Computed values

a 6-layer stack of WS2 in AbA BcB CaC BcB CaC BcB stacking, sites lettered from the bottom, anions in capitals by r2SCAN+rVV10 (remark: not checked against measurements) => mean electrostatic potential at layer 5's atoms minus layer 4's (from the bottom) -54.9 mV, electron transfer upward from layer 4 to layer 5 1.74 ×10¹² cm⁻², mean electrostatic potential at layer 6's atoms minus layer 5's (from the bottom) 46.1 mV, electron transfer upward from layer 5 to layer 6 -1.66 ×10¹² cm⁻²